DFT results

compound  symmetry  case  method  remark  result
Mo8Ru  I4/mmm  -  r2SCAN  -  D_calc 10.37 g/cm3; average distance from each atom to its closest neighbor 2.699 Å; lattice parameter a 9.407 Å; c-axis length 3.145 Å; average of the 8 shortest interatomic distances from the Ru site 2.737 Å
In2Al5GaTe4S4  Cm  (100) plane strained biaxially by +3.6%  HSE06+D3  -  calculated VBM–CBM gap 0.96 eV
Ti4ZrFe5  P4/mmm  under an applied pressure of 6 GPa  r2SCAN  -  bulk modulus K 219 GPa
W2MoSe6  P-6m2  under an applied pressure of 1 GPa  HSE06+D3  -  electron effective mass 0.50 mₑ
V10Ru  C2/m  (001) plane strained biaxially by +1%  r2SCAN  -  largest V–ligand distance in the first coordination shell 2.632 Å; perpendicular strain ε⊥ along the (001) normal -1.469 %
Mg3Co4Ga  P4/mmm  -  rMS-RPBEl  doubtful: it relaxed to a cell whose proportions differ from the given one's by over 8%  electronic density of states near the Fermi level (within about 0.2 eV) 0.460 states/eV per atom; degree of spin polarisation around EF 0.67 %; maximum local spin moment 1.463 μB
U3O8  Cmmm  initial structure: C222  HSE12s  -  maximum local spin moment 0.850 μB
Sr3RuO6  C2/m  -  r2SCAN  -  electronic density of states near the Fermi level (within about 0.2 eV) 0.442 states/eV per atom; degree of spin polarisation around EF 100 %; maximum local spin moment 1.443 μB